SCAN predicts that a sheet of Bi2Te3 has an electron effective mass m* of 0.11 m₀.
PBEsol gives an atomically thin sheet of InGaSSe (+1% in-plane biaxial strain) an electron effective mass m* of 0.20 m₀.
PBE predicts that KNa2SbI6 (space group P4/m) (remark: doubtful: the gap is so narrow that the bands may be inverted) has an electron effective mass m* of 0.13 m₀.
GLLB-SC gives SiGe₅N₈ (space group Pm, #6) (shear strain of +1.5% between the [010] and [001] directions) an electron effective mass m* of 0.29 m₀.
LDA gives Mg₅S₃Se₂ (space group R3m, #160) an electron effective mass m* of 0.21 m₀.
r2SCAN gives Cs₂PtC₂ (space group P3̄m1, #164) ((101̄0)-plane biaxial strain: -1.5%) an electron effective mass m* of 0.29 m₀.
LDA predicts that HfSnO4 (space group Pmma) (-4.5% biaxial strain in the (100) plane) has an electron effective mass m* of 0.77 m₀.
PBEsol gives CsRbLi₄I₆ (space group C2/m, #12) an electron effective mass m* of 0.30 m₀.